## Ga5N3As2 (space group No. 160), +2% biaxial strain parallel to (10-10)
HSE results
strain energy: 9.566 meV per atom
mean in-plane stress (negative in compression): 5.098 GPa

## LiBa4CuC2O10 (space group No. 121), +0.75% uniaxial deformation along [100]
r²SCAN results
strain energy: 0.306 meV per atom
σ_uniaxial (tensile > 0): 0.926 GPa